HSE06 on r2SCAN geometries gives an H atom (neighbours Zn at 1.58 Å (which has 4 O), Zn at 1.90 Å (4 O); nearest O at 2.32 and 2.70 Å) at an O vacancy holding one H (charge -1; as H on metal; the missing O was bonded to 1 In and 3 Zn; nearest metals In at 1.4 Å, Zn at 2.2 Å, Zn at 2.4 Å, Zn at 3.0 Å and In at 3.2 Å) in am-InGaZnO4 (remark: such values missed their lab check, which had only other elements; a learned potential made the glass; metals trap two of the electrons, and in HSE06 such forms are almost never as stable as charge +1; includes a lasting rearrangement of the glass) a C_Q (e²qQ/h) of ²H of 0.078 MHz and an EFG asymmetry parameter η of 0.14. harmonic transition-state theory on r2SCAN+rVV10//rev-vdW-DF2 gives the reaction SiI* → I* + Si* on Ni-terminated δ-Ni2Si(100) (axes b < a < c) (remark: the same calculation in rev-vdW-DF2 missed its lab check on barriers; a bond is so stretched that an adsorbate may be little more than its pieces) a decadic logarithm of the forward rate coefficient in s⁻¹ at 200 °C of 10.6, a decadic logarithm of the forward rate coefficient in s⁻¹ at 300 °C of 10.9 and a decadic logarithm of the forward rate coefficient in s⁻¹ at 400 °C of 11.1. r2SCAN + Landauer transport predicts that the Σ5 (310)[001] symmetric tilt grain boundary in fcc Rh (remark: this method missed its lab check; may not be converged) has an area-specific resistance of 0.526 fΩ m², an average reflection probability R of 55.4 % and a G/A (Landauer) of 1.053 ×10¹⁵ S/m². ωB97M-V/C-PCM//B3LYP-D4 predicts that Si–N bond scission by NH4⁺/HF2⁻ in water for the Si(NH2)3-NHSiH3 cluster model of silicon nitride (3 further explicit waters, etchant at 1 mol/L, its parts already together, associative path) (remark: this method missed its lab check) has a Gibbs free energy of the product complex relative to the separated reactants at 25 °C of -51.0 kJ mol⁻¹. DFT-PBEsol gives the band of the symmetric Si-Cl stretch of Cl bonded to Si (one mode per cell) at the reacting site after the step SiH2Cl2(g) → SiHCl2* + H* (at two bonded surface atoms (bare Ge and bare Ge)) on otherwise hydrogen-terminated Ge(110) surface (1.4 nm² cell) (remark: not checked against measurements; the product may have lower forms) an infrared intensity per cell for polarization perpendicular to the surface of 35 km/mol. r2SCAN+rVV10 gives a C atom (bonded to H, 2 C and Mg; one of 10 alike) of intact adsorbed MgCp2 on (OH + H)/Si(100)-(2×1) (one pair per dimer, all OH on one side of the row) (coverage 0.85 per nm²) a C–H bond length of 1.08 Å, a C–C bond length of 1.42 Å, a C–Mg bond length of 2.34 Å and a z − z(top heavy atom of the adsorbate-free surface) of 2.6 Å. ωB97M-V//ωB97X-D3(BJ) gives gaseous GaCl2(OiPr) (name: dichloro(isopropoxo)gallium) (remark: not checked against measurements; the ion is at best metastable) an AIE of 9.63 eV. CCSD(T)//ωB97X-D3(BJ) predicts that the gas-phase ion-pair formation e⁻ + RhOCl2 → RhOCl⁺ + Cl⁻ + e⁻ (remark: not checked against measurements; some of this molecule's thresholds have a large triples correction; a ground state's spin is unsure; spin-contaminated) has an E_th (thermochemical, 0 K) of 9.31 eV. transition-state theory on r2SCAN on r2SCAN+rVV10 geometries predicts that one HF molecule in SiO2 in non-crystalline form (remark: not checked against measurements; a learned potential made the glass; may hold only below about 10^4 Pa; uncertain by an order of magnitude or more; a real film may be far more permeable; in some cells a lower path may be missing, or one of the path's saddles is unconfirmed, so the barrier may be too low) has a log10 of the permeation coefficient in mol/(m·s·Pa) (low-pressure limit, 25 °C, median of 5 cells) of -18.1. DFT-PBEsol gives Y-substituted wurtzite Zn0.67Mg0.33O (cation-site fraction 4.17%) with compensating cation vacancies (cation-site fraction 2.08%) (stress-free, one quasi-random Zn29Mg16Y2O48 cell) (remark: the same calculation in HSE06 missed its lab check) a calculated band gap (counting any defect levels) of 1.4 eV. CCSD(T)//ωB97X-D3(BJ) gives the gas-phase dissociative electron attachment e⁻ + GaMe2(OEt) → GaMe(OEt)⁻ + CH3 (remark: not checked against measurements) an E_th (thermochemical, 0 K) of 1.72 eV. PBE0-D3(BJ)/SMD//B3LYP-D4 gives aqueous-phase scission of the silicon–oxygen bond in Si(OH)3-OSiH3 (a molecular model for SiO2) by HF (4 further explicit waters, etchant at 1 mol/L, associative path) (remark: this method missed its lab check) a ΔG‡(25 °C, largest rise from reactants or any earlier minimum) of 56.9 kJ mol⁻¹ and a log10 of the Eyring rate constant per bond (s⁻¹) at 25 °C and 1 M etchant of 2.8. ωB97M-V//ωB97X-D3(BJ) predicts that gaseous MoI⁺ (cation of: molybdenum monoiodide) has a ground-state multiplicity of 5. DFT-r2SCAN predicts that Ti substituting for Al (TiAl) in InAl7N8 (No. 8) (an ordered alloy, on the 4b site with 4 N neighbours at a mean 1.90 Å) has a nearest-neighbour Ti–N distance, charge state +1 of 1.92 Å, an off-center displacement of Ti (charge state +1) of 0.04 Å, a nearest-neighbour Ti–N distance, charge state 0 of 1.99 Å and an off-center displacement of Ti (charge state 0) of 0.09 Å. DFT-r2SCAN gives W (No. 229) (in compression along [100], other stresses relaxed) a true compressive stress at 0.8% compression of 3.79 GPa, a true compressive stress at 2% compression of 9.66 GPa, a true compressive stress at 4% compression of 19.9 GPa, a true compressive stress at 6% compression of 30.5 GPa, a true compressive stress at 8% compression of 41.5 GPa and a true compressive stress at 10% compression of 50.2 GPa. DFT-PBEsol gives wurtzite-structure AlN containing 12.5 at.% magnesium and 4.17 at.% tungsten relative to total cations (stress-free, one quasi-random Al40Mg6W2N48 cell) (remark: the same calculation in r2SCAN+rVV10 missed its lab check) a basal-plane high-frequency permittivity ε_∞,11, 3 ∥ c of 4.94 and a high-frequency dielectric constant parallel to the c axis of 5.39.